We ran r2SCAN on r2SCAN+rVV10 geometries on a C atom (in C3H9OSi; bonded to 3 H and C) of the adsorbed product of the step O-H* + SiHMe(OEt)2 → O-SiHMe(OEt)* + EtOH on amorphous SiO$_2$ with a surface OH density of 4.1 nm⁻² (coverage 0.69 per nm²) (remark: one small patch, and a learned potential made the glass; the surface is metastable, as it has a lower form; the product may have lower forms) and found that its Bader effective charge of carbon in the ground state is 0.06 e, its Bader charge of C with the core hole (hole charge included) is -1.12 e and its Bader electrons gained by the adsorbate upon core-hole creation (overestimates the charge transfer) is 0.05.

We ran r2SCAN on r2SCAN+rVV10 geometries on a C atom (bonded to 2 H and 2 C; C-C 1.52 Å) of intact adsorbed BuSH on bare W(110) (coverage 0.88 per nm²) (remark: at best metastable, as a reacted form is lower; the hole is probably overscreened in this small cell; a charge-transfer final state, so the main line may lie higher) and found that its Bader charge of C with the core hole (hole charge included) is -1.08 e and its Bader electrons gained by the adsorbate upon core-hole creation (overestimates the charge transfer) is 0.41.

When a C atom (bonded to H, C and 2 Co) of intact adsorbed dicobalt hexacarbonyl tert-butylacetylene on fluorinated monoclinic HfO2(-111), with 18.3 F per nm² (coverage 0.76 per nm²) is calculated with r2SCAN on r2SCAN+rVV10 geometries (remark: the surface is metastable, as it has a lower form; a bond of the surface opens), the Bader effective charge of carbon in the ground state is -0.38 e.

We ran r2SCAN on r2SCAN+rVV10 geometries on a C atom (in a molecule with no bond to the surface; bonded to 4 C; one of 2 alike) of intact adsorbed 2,2,6,6-tetramethyl-3,5-heptanedione (enol) on β-Si$_3$N$_4$(0001) (6.0 NH$_2$/nm², 6.0 NH/nm²) (coverage 0.67 per nm²) and found that its Bader effective charge of carbon in the ground state is 0.09 e, its Bader charge of C with the core hole (hole charge included) is -1.01 e, its Bader electrons gained by the adsorbate upon core-hole creation (overestimates the charge transfer) is 0.05 and its range (max − min) of C 1s shifts over like atoms in the initial-state approximation is 0.21 eV.

We ran r2SCAN on r2SCAN+rVV10 geometries on a C atom (in C9H17N2Zr; bonded to H, 2 C and Zr; one of 5 alike) of the adsorbed product of the step O-H* + ZrCp(NMe2)3 → O-Zr(C5H5)(NMe2)2* + HNMe2 on dimerized Ge(100) (2×1) fully covered by OH/H pairs, one per dimer, with the OH groups in line along one side of the row (coverage 0.78 per nm²) (remark: the product may have lower forms) and found that its Bader effective charge of carbon in the ground state is -0.22 e, its Bader charge of C with the core hole (hole charge included) is -1.27 e, its Bader electrons gained by the adsorbate upon core-hole creation (overestimates the charge transfer) is 0.14 and its range (max − min) of C 1s shifts over like atoms in the initial-state approximation is 0.21 eV.

When a C atom (in C3H11AlN; bonded to 3 H and N; one of 3 alike) of reacted AlH3(NMe3) (split into C3H11AlN (on Mo) and H (on Mo)) on uncovered (110) face of molybdenum (coverage 0.89 per nm²) is calculated with r2SCAN on r2SCAN+rVV10 geometries (remark: other products may be lower; the hole is probably overscreened in this small cell; a charge-transfer final state, so the main line may lie higher), the Bader charge of C with the core hole (hole charge included) is -0.83 e and the Bader electrons gained by the adsorbate upon core-hole creation (overestimates the charge transfer) is 0.74.

We ran r2SCAN on r2SCAN+rVV10 geometries on a C atom (bonded to H and 2 C, and to Ru of the surface; C-C 1.44 to 1.45 Å, C-surface Ru 2.40 Å) of intact adsorbed CpH on Ru(0001) slab with an ordered (2×2) overlayer of O adatoms in threefold hcp positions (¼ monolayer) (coverage 0.99 per nm²) (remark: a bond of the surface opens) and found that its Bader effective charge of carbon in the ground state is -0.23 e, its Bader charge of C with the core hole (hole charge included) is -1.21 e and its Bader electrons gained by the adsorbate upon core-hole creation (overestimates the charge transfer) is 0.82.

When a C atom (bonded to 3 H and C; 3.3 Å above the adsorbate-free surface's top heavy atom) of intact adsorbed acetylacetone (enol) on hydroxyl-covered α-Al$_2$O$_3$(1$\bar{1}$02) bearing 4.1 bridging and 4.1 terminal OH per nm² (coverage 0.82 per nm²) is calculated with r2SCAN on r2SCAN+rVV10 geometries (remark: at best metastable, as a reacted form is lower), the Bader effective charge of carbon in the ground state is 0.02 e, the Bader charge of C with the core hole (hole charge included) is -1.10 e and the Bader electrons gained by the adsorbate upon core-hole creation (overestimates the charge transfer) is 0.09.